Ir₂Lu₂O₇ (No. 227), O-site P (P_{O}) (next to 4 Lu), 1 in 28; DFT (PBEsol); density of states within about 0.4 eV of the Fermi level 0.436 states/eV per atom
GaHf₃Mn₃Sb₂ (No. 189); DFT (PBEsol); elastic constant C44 -2.04 GPa; highest zone-centre vibration of the computed cell 247.2 cm⁻¹; largest spin moment on one atom 3.044 μB
Bi3Sb3S2Te7 (P1), sheet, 2 layers; rVV10 (remark: doubtful); ionization potential 4.96 eV
SnGe5SSe5 (Pm), neutral S-on-Ge antisite (site 3 of 5), 24-atom cell, from the pure elements; DFT-LDA (remark: doubtful: it includes the strain energy of another functional's geometry); formation energy 1.33 eV
Al₃Hf₂Ru (No. 194), (101̄0) surface plane, 4.5 Å film; BEEF-vdW; density of states within about 0.2 eV of the Fermi level 1.098 states/eV per atom
K₂PdS₂ (No. 55); DFT (PBEsol); formation energy -0.93 eV per atom
AgGaSc (No. 157), neutral H interstitial (Hᵢ), 27-atom cell, from the pure elements; DFT-LDA (remark: doubtful: it includes the strain energy of another functional's geometry); formation energy -0.55 eV
ordered LuSe₀.₇₅S₀.₂₅ (No. 221); HSE06 hybrid DFT; density of states within about 0.4 eV of the Fermi level 0.421 states/eV per atom